First-principles data

TASK on r2SCAN geometries gives bulk SiGe (F-43m) in which 0.926% of the silicon sites are occupied by boron (impurity density 2.2×10²⁰ cm⁻³) (ordered alloy, periodic dopants in charge state q = 0, undoped lattice parameters from r2SCAN, w/o SOC) (remark: not checked against measurements) an energy shift of the top of the valence band on doping, with the cores of the host atoms lined up of 0.031 eV, a spectral weight retained by the valence band edge of 100 %, a proportion of the VBM wavefunction residing on B of 0.6 %, an E_C(doped) − E_C(undoped) with the host cores aligned of 0.020 eV, a CBM spectral weight of 100 % and a B-projected weight of the conduction-band edge of 0.2 %.
DD-r2SCAN predicts that the Al–H complex (Al_Hf–Hᵢ) in polar orthorhombic hafnium dioxide (Pca2₁) (lowest formation energy configuration for each q) (remark: not checked against measurements) has an algebraically smallest eigenvalue of P_ij, the elastic dipole tensor, in the -2 charge state with E_F at the valence-band edge (positive if the crystal expands) of -4.6 eV, an intermediate principal component of the defect elastic dipole in charge state -2, Fermi energy at the valence-band maximum, positive for a defect that expands the host of -1.0 eV and an elastic dipole tensor, max. principal value (q = -2, E_F at VBM, > 0 for expansion) of 12.1 eV.
r2SCAN on r2SCAN+rVV10 geometries predicts that a free-standing (001) slab of polar orthorhombic (Pca21) ZrO₂ with 6 cation layers (polar along c, 2 F⁻_ads (positive face) and 2 F_O (negative face) per 27 Å² surface cell, polarity labels refer to the as-cut slab) (remark: not checked against measurements; the film left that phase as it relaxed, and what it became depends on the search; rough, as the bare film leaves this phase) has a formation energy per surface charge pair from the bare film and HF, with H₂O as byproduct (negative values are favorable) of -3.106 eV.
HSE06 on r2SCAN geometries gives an O atom (bonded to 2 In and 2 Zn at 2.07 to 2.16 Å) in amorphous phase of In-Ga-Zn-O with 2:1:2 cation stoichiometry (pristine, quenched model 1) (remark: such values missed their lab check; a learned potential made the glass) a ¹⁷O QCC (C_Q) of -1.79 MHz.
DFT-HSE06 predicts that Hg on Ga's site in beta-Ga2O3 (C2/m) (on the Ga site with 6 O neighbours at a mean 2.00 Å, net spin 2 μB at charge +1 and 1 μB at charge 0) (remark: such energies were too low in their lab check) has a vertical emission energy for recombination of a conduction band electron with the defect in charge state +1 of 2.22 eV and a vertical absorption energy for exciting an electron from the defect at charge 0 to the conduction band of 3.88 eV.
r2SCAN ΔSCF on r2SCAN+rVV10 geometries gives a surface O atom (bonded to 2 Ga, and to Si of the adsorbate; 0.2 Å below the adsorbate-free surface's top heavy atom) beside intact adsorbed Si(OEt)4 on InGaZnO₄ (amorphous, bare surface) (surface coverage 0.86 nm⁻²) (remark: its lab check passed, but had no case like this; one small patch, and a learned potential made the glass; at best metastable, as a reacted form is lower) an O 1s BE (vs. E_vac of the adsorbate-free surface, one-point calibration to experiment) of 537.04 eV, an O 1s relative binding energy (substrate line set to zero) of 1.00 eV, an initial-state component of the O 1s binding energy shift with respect to the substrate line of 0.31 eV and a final-state term of ΔE_B(O 1s) relative to the substrate peak of 0.69 eV.
RPBE//rev-vdW-DF2 gives adsorbed cyclic C(CHCH₃)CHCHCHCH on the CoAl(110) surface exposing both Al and Co (remark: the same calculation in rev-vdW-DF2 missed its lab check on binding energies) a Gibbs adsorption energy within the harmonic approximation at 200 °C and 10 Pa of 0.62 eV, a Gibbs adsorption energy within the harmonic approximation at 300 °C and 10 Pa of 0.92 eV and a Gibbs adsorption energy within the harmonic approximation at 400 °C and 10 Pa of 1.20 eV.
DFT-HSE06 predicts that Pd_W defect in a free-standing 2H-WS₂ monolayer (remark: such values missed their lab check) has a (+/0) CTL above the VBM of 0.49 eV, a (+/0) CTL below the CBM of 1.87 eV, a position of the +1/0 defect transition level relative to E_vac of -5.62 eV, a (0/-) CTL above the VBM of 1.62 eV, a (0/-) CTL below the CBM of 0.74 eV and a position of the 0/-1 defect transition level relative to E_vac of -4.50 eV.